DFT (PBEsol) run on (11-20) AlBN₂ surface in R3m, d_slab = 8.5 Å finished: electron affinity (EA) = 2.67 eV
HSE06@PBE run on Ga₄Te₂SeS in Cm, nanosheet, number of layers: 1 (remark: doubtful) finished: electron affinity (EA) = 3.77 eV